Calculated properties

Si(100)-(2×1), with one Br on each dimer atom, etch step (*Si)2SiBr2 + F2(g) → (*Si)SiBr2F + *SiF (F2 breaking the Si-Si back bond; once the site has reacted with 1 Br2), 1.18 nm² cell by HSE06-D3(BJ)//r2SCAN+rVV10 (remark: includes the strain of a crowded layer; its k-points omit Γ, so the gap may be too wide; one ligand starts as a bridge to another atom; other bonds change too) => computed band gap Eg of the thin slab after reaction (surface states included, any gas-phase product removed) 2.08 eV, highest occupied energy level of the slab relative to vacuum after the reaction step and removal of any gaseous product -6.28 eV, bottom of the slab's unoccupied states relative to vacuum at the end of the step, with any evolved gas removed -4.20 eV
cubic C (space group Fd-3m), W substitutional (W_{C}), charge 0, spin 1, about Td symmetry, nucleus: W with 12 C at 1.86 to 2.59 Å, part of the defect and with the most spin by HSE (remark: transition-metal guests' couplings missed their lab check; much of the isotropic part may be the PAW potential's error; the PAW potential made test molecules' isotropic parts too large; the orbital term is left out, and may be large; the isotropic part lacks core polarization; in a test radical the isotropic part was over 25% off the all-electron value) => ¹⁸³W Fermi contact coupling a_iso -80.5 MHz
Mo monomer on Al(111) with a quarter of the first-layer atoms replaced by Ag by RPBE (remark: not checked against measurements; the search for paths was incomplete; a lower route may have been missed; a lower site may have been missed; the adatom is metastable, as it's lower once it enters or rearranges the surface; functionals disagree on its spin; the added element's arrangement is assumed) => Ea for hopping along the fast-diffusion direction 0.422 eV
Co(0001) with 4.8 F/nm² on the terrace, etch step *CoF + *F → CoF2(g) (the Co is an adatom, and takes F from the terrace), 0.84 nm^2 surface supercell by RPBE//r2SCAN+rVV10 (remark: not checked against measurements) => activation energy referenced to the starting configuration of the path 0.36 eV, backward barrier from the adsorbed product state 0.38 eV
gas-phase oxidative addition Ir(EtCp) + HBr → IrH(EtCp)Br by ωB97X-D3(BJ) => ΔS_rxn at 298 K and 1 bar -166.3 J/(mol K), ZPE correction to ΔH_rxn 13.1 kJ mol⁻¹
homogeneous gas-phase protolytic reaction between Al(CH3)2I and HI producing Al(CH3)I2 and CH4 by PBE0-D3(BJ)//ωB97X-D3(BJ) (remark: the same calculation in ωB97M-V missed its lab check on activation energies) => enthalpic barrier at 298 K from infinitely separated reactants along the singlet reaction path -3.6 kJ mol⁻¹
clean rutile TiO2(110), ordered monolayer of the amine C4H11N (R-NH2 → RNH2*, R = butyl) by optB88-vdW on rev-vdW-DF2 geometries (remark: this kind of calculation missed its lab check; sensitive to the slab's thickness; at one density or more, not every molecule is bonded to the surface) => surface coverage that minimizes the energy per molecule (out of 2.61, 3.49 and 5.23) 2.61 molecules/nm²
surface reaction AlH(CH3)2* → Al(CH3)2* + H* over θ-CuAl2(101) (Al/Cu termination) by harmonic transition-state theory on optB88-vdW//rev-vdW-DF2 (remark: the same calculation in rev-vdW-DF2 missed its lab check on barriers; it probably has a faster way to split) => base-10 logarithm of the forward reaction rate constant in s⁻¹ at 200 °C 12.4, base-10 logarithm of the forward reaction rate constant in s⁻¹ at 300 °C 12.7, base-10 logarithm of the forward reaction rate constant in s⁻¹ at 400 °C 12.8, log₁₀(k_−1/s⁻¹), reverse step, per site with θ = 1 for each reacting adsorbate, T = 300 °C 11.1, log10 of the probability of reaction per surface impingement from the gas at 300 °C 0.0